| compound | space group | system | theory | longest distance from W to its first shell of neighbours [Å] | strain normal to the (001) plane [%] |
|---|---|---|---|---|---|
| orthorhombic ordered W₀.₆Mo₀.₄ | Fmmm, orthorhombic | -1% equibiaxial strain in (001) | PBEsol | 2.742 | 0.844 |